First-principles data

Rb2MnI6 (Fm-3m) / r²SCAN+U+rVV10 / plasma frequency 1.62 eV / rms Fermi velocity 2.63 ×10⁵ m/s / resistivity times mean free path 54.2 ×10⁻¹⁶ Ω m² / spin polarisation of current 84 %
Cl2 Np1 O2 (Pnma, orthorhombic) / r2SCAN / sizes of spin moments (with spin-orbit coupling, Np) 0.71 μB
Pd2CuAl3 (P-3m1) / r2SCAN / interband ε2 (0.5 eV) 49 / interband ε2 (0.75 eV) 35 / interband ε2 (1 eV) 25 / interband ε2 (1.25 eV) 8.6 / interband ε2 (1.5 eV) 5.2 / interband ε2 (2 eV) 9.0
Ag2 O4 Sb1 (P4_122, tetragonal) / r2SCAN / field gradient Vzz (Sb) -4.71 ×10²¹ V/m² / field gradient's asymmetry (Sb) 0.76 / quadrupole coupling size (Sb) 61.9 MHz / highest NQR line (Sb) 17.0 MHz
Ca1 K2 O8 S2 (R-3m, rhombohedral) / r2SCAN / field gradient Vzz (K) -1.53 ×10²¹ V/m² / field gradient's asymmetry (K) 0.00 / quadrupole coupling size (K) 2.22 MHz / highest NQR line (K) 1.11 MHz / field gradient Vzz (Ca) -3.37 ×10²¹ V/m² / field gradient's asymmetry (Ca) 0.00
K4 P2 Pd1 S8 (P-1, triclinic) / r²SCAN+rVV10 / shear modulus 9.9 GPa / Young's modulus 25.4 GPa / Poisson ratio 0.29 / density 2.54 g/cm³ / hydrostatic bulk modulus 19.4 GPa / universal anisotropy index 1.5
Sc2 Sn1 (Cmcm, orthorhombic) / r2SCAN / volume 22.8 Å³ per atom
Br1 I6 Nb3 Se1 (P3m1, trigonal) / r²SCAN+rVV10 shifted to the HSE06 gap / refractive index at 589 nm (across c) 3.25 / refractive index at 589 nm (along c) 2.22